[ωB97M-V/SMD//B3LYP-D4 with no outer waters] [Mg(H2O)6]²⁺ in aqueous solution, octahedral coordination, spin singlet: WBI(Mg–OH₂) = 0.09